Computed values

Task: estimate the DD-r2SCAN result for a vacancy on the zinc sublattice (VZn) in zinc(II) oxide (ZnO) (energetically preferred configuration in each charge state) (remark: not checked against measurements).
Answer: relaxation volume (charge -1, Fermi level at the valence band top) 2.4 Å³, relaxation volume (charge -1, Fermi level at the conduction band bottom) -0.1 Å³, slope of the formation energy with tensile biaxial strain in the (001) plane (charge -1, Fermi level at the valence band top) -19 meV/%, slope of the formation energy with tensile strain under uniaxial stress along [100] (charge -1, Fermi level at the valence band top, minimum over orientations) -9 meV/% and slope of the formation energy with tensile strain under uniaxial stress along [100] (charge -1, Fermi level at the valence band top, maximum over orientations) -3 meV/%

Task: estimate the CCSD(T)//ωB97X-D3(BJ) result for GeFCl⁻ formation by electron attachment to gas-phase GeHFCl with loss of a neutral hydrogen atom (remark: not checked against measurements).
Answer: thermochemical threshold energy at 0 K 0.06 eV

Task: estimate the HSE result for self-trapped holes (a peroxide at charge +2) in amorphous In-Ga-Zn oxide (In:Ga:Zn = 1:1:2) (on atoms within a few Å of an O site at the top of the valence band, originally bonded to Zn at 1.88 Å, Zn at 1.90 Å, Zn at 1.91 Å, Fermi level at the conduction band minimum, against the perfect film) (remark: a learned potential made the glass; not checked against measurements, and a related check on crystals missed; one site in one model; includes a lasting rearrangement of the glass).
Answer: formation energy (charge +2) 3.66 eV

Task: estimate the r2SCAN+rVV10 result for single-layer NbOI<sub>2</sub> with the NbOI<sub>2</sub> structure (uniform polarization reversal at fixed lattice, s is the path length over all atoms) (remark: not checked against measurements).
Answer: polar displacement of the metals along the metal-oxygen chain axis at s = 0.03 Å 0.10 Å, polar displacement of the metals along the metal-oxygen chain axis at s = 0.08 Å 0.08 Å, polar displacement of the metals along the metal-oxygen chain axis at s = 0.12 Å 0.05 Å, polar displacement of the metals along the metal-oxygen chain axis at s = 0.17 Å 0.01 Å and polar displacement of the metals along the metal-oxygen chain axis at s = 0.22 Å 0.00 Å

Task: estimate the PBEsol on rescaled r2SCAN geometries result for an isolated 0.68 nm thick (110) slab of tungsten silicide (WSi<sub>2</sub>) in No. 139 (3 atomic layers thick, top surface covered by an ordered nitrogen overlayer at 5.6 atoms nm⁻², T = 300 K, current ∥ [1-1-1]) (remark: not checked against measurements).
Answer: ballistic conductance per width (Fermi level shifted by -0.2 eV) 6.82 G₀/nm, ballistic conductance per width (Fermi level shifted by -0.1 eV) 6.38 G₀/nm, ballistic conductance per width (Fermi level shifted by +0.1 eV) 5.96 G₀/nm and ballistic conductance per width (Fermi level shifted by +0.2 eV) 4.93 G₀/nm

Q: What does ωB97M-V/SMD//B3LYP-D4 give for the second intermediate in the aqueous cleavage of the Si-N bond of Si(NH2)(OH)2-NH2 (a cluster model of silicon nitride) by HF with H3O⁺ (3 further explicit waters, etchant at 1 mol/L, its parts already together, associative path; at this point: adduct)?
A: The Si-N Wiberg bond order (bond to the leaving group) is 0.46, the intrinsic atomic orbital charge on the central Si is 1.85 e and the intrinsic atomic orbital charge on the leaving N is -0.77 e.

Q: What does PBEsol ΔSCF on r2SCAN geometries give for an oxygen–silicon defect pair (O<sub>i</sub>–Si<sub>In</sub>) in cubic indium sesquioxide (charge -1, on the In site with 6 O at 2.13 to 2.23 Å, atom: Si with 4 O at 1.63 to 1.67 Å, part of the defect) (remark: such values missed their lab check; the frozen core may make Si's shifts 10 to 20% too large)?
A: The core-level Si 2p binding-energy shift (relative to Si on In's site at charge +1) is -1.34 eV.

Q: What does r2SCAN ΔSCF give for a vacancy of F next to interstitial H in CaF2 in Fm-3m (charge 0, atom: Ca with 1 H at 2.35 Å and 7 F at 2.35 to 2.36 Å, 2.4 Å from the defect) (remark: such values missed their lab check, which had only other elements; the H fills the vacancy)?
A: The core-level Ca 2p binding-energy shift (relative to the perfect crystal) is -0.27 eV, the initial-state part of the Ca 2p shift (relative to the perfect crystal) is -0.04 eV and the final-state (screening) part of the Ca 2p shift (relative to the perfect crystal) is -0.23 eV.

Q: What does ωB97X-D3(BJ) give for gaseous Ta(OEt)⁺ (quartet, cation of: ethoxotantalum) (remark: a ground state's spin is unsure)?
A: The Ta-O distance is 1.764 Å.

Q: What does HSE give for H interstitial defect in a low-density amorphous InGaZnO<sub>4</sub> network (5.24 g cm⁻³) (168-atom supercell, sample 8, E<sub>F</sub> at the CBM, referenced to ½H<sub>2</sub>) (remark: a learned potential made the glass; not checked against measurements)?
A: The formation energy at the most stable site (charge +1) is -1.09 eV and the formation energy at the most stable site (charge -1, counting only the hydride at -1) is 0.56 eV.

Q: What does r2SCAN+rVV10 give for 6-atom Pt nucleus on Pt(111) (homoepitaxy) (most stable structure located, not reacted with the substrate) (remark: this method missed its lab check; a larger cell may hold a lower, longer shape; the program warned about an electronic state)?
A: The binding energy per atom against isolated adatoms (positive if bound) is 0.56 eV, the energy to detach one atom as an isolated adatom is 1.07 eV, the energy per atom relative to the bulk metal is 0.70 eV, the binding energy per atom against free atoms (positive if bound) is 5.41 eV, the energy to split into adsorbed clusters of 4 and 2 atoms is 1.59 eV and the energy to split into adsorbed clusters of 3 and 3 atoms is 1.28 eV.

Task: estimate the a collision-limit estimate on PBE0-D3(BJ) result for the gas-phase reaction Ca(NH2)2 → Ca(NH2) + NH2 (remark: not checked against measurements).
Answer: log10 of an upper bound on the high-pressure rate constant in s⁻¹ (200 °C) -16.8, log10 of an upper bound on the high-pressure rate constant in s⁻¹ (300 °C) -11.0 and log10 of an upper bound on the high-pressure rate constant in s⁻¹ (400 °C) -6.9

Task: estimate the HSE06 ΔSCF on r2SCAN+rVV10 geometries result for a C atom (in a molecule with no bond to the surface; bonded to 3 H and N; one of 4 alike) of intact adsorbed Hf(NEtMe)4 on CH<sub>3</sub>-terminated amorphous SiO<sub>2</sub> (4.1 Si-CH<sub>3</sub> nm⁻²) (0.69 nm⁻² coverage) (remark: not checked against measurements; one small patch, and a learned potential made the glass).
Answer: core-level C 1s binding-energy shift (relative to C bonded to 3 H and N in gaseous Hf(NEtMe)4) -0.67 eV

Task: estimate the RPBE ΔSCF on r2SCAN+rVV10 geometries result for a surface Ni atom (bonded to 6 Al and 4 Ni, and to C of the adsorbate; level with the adsorbate-free surface's top heavy atom) beside reacted COS (split into CO (on Ni) and S (on Al and Ni)) on pristine NiAl(110) (1.08 nm⁻² coverage) (remark: its lab check passed, but had no case like this; other products may be lower).
Answer: core-level Ni 2p3/2 binding energy (from the Fermi level, calibrated to one measured line) 853.72 eV and core-level Ni 2p3/2 binding-energy shift (relative to the substrate's own line) 0.84 eV

Q: What does rev-vdW-DF2//r2SCAN+rVV10 give for MoO<sub>2</sub>Cl<sub>2</sub> on the diamond (100) (2×1) reconstructed surface with each dimer atom capped by one H (not dissociated, surface concentration 0.99E14 cm-2) (remark: not checked against measurements)?
A: The adsorption energy (negative if bound) is -0.31 eV.

Q: What does HSE06 on r2SCAN geometries give for interstitial Na at the I2 stacking fault on (0001) in AlN in P63mc (charge +1) (remark: not checked against measurements)?
A: The segregation energy (on the lowest site in the fault, negative if bound, from the side of the polar fault on which the guest's energy is lower) is 1.324 eV and the segregation energy (on the lowest site near the fault, negative if bound, from the side of the polar fault on which the guest's energy is lower) is 0.004 eV.